Computed values

LAK predicts that KLi6Sc [R-3m, no. 166] (remark: doubtful: it includes the strain energy of another functional's geometry) has a formation energy of 0.19 eV atom⁻¹.
SevenNet-0 (machine-learned potential) gives ZnPtSe2 [P-3m1, no. 164] an average volume per atom of 19.3 A^3/atom.